Simulation summary

formula	space group	case	method	remark	minimum Mn–N interatomic distance in charge state +3 [angstrom]
InAl₇N₈	Cm	interstitial Mn atom (Mnᵢ), an ordered alloy	DFT (r2SCAN)	this charge state isn't settled	1.90